According to DFT-PBEsol, C5Si [P3m1] (+1.5% biaxial strain in the (0001) plane, other dimensions held) has an electron band mass of 0.42 mₑ. According to PET-OMat-S (machine-learned potential), Bi4Mn2CaSr [P4mm, tetragonal] (+1.2% axial strain in the [100] direction) (remark: not the ground state) has a strain energy per atom of 0.691 meV per atom and an axial stress under uniaxial loading (tensile positive) of 0.645 GPa. According to DFT-PBEsol, PbSn4Ge5 [R3m, rhombohedral] has an average volume per atom of 29.3 Å³/atom. At the DFT-PBEsol level, GeSiCSn [Pmn2_1, orthorhombic] (+1.5% axial strain in the [100] direction) shows an average volume per atom of 16.9 Å³/atom. At the rVV10 level, ReMoSe4 [P-6m2, hexagonal] shows an average volume per atom of 21.5 Å³/atom. At the DFT-r2SCAN level, Co2PdFe [I4/mmm, tetragonal] (ε_biax = +2.4% in the (001) plane) shows a magnetization M of 1.78 μ_B/atom. According to DFT-PBE, TiCrS2 [P-3m1] has a length of lattice vector c of 5.962 Å and a crystallographic density D_x of 4.462 g/cm3. According to GW (G0W0 from PBE), gallium phosphide [R-3m, rhombohedral] has a calculated smallest direct gap of 1.867 eV. In experiments on GaP (F-43m), the smallest direct gap is 2.78 eV (298 K, at zone centre).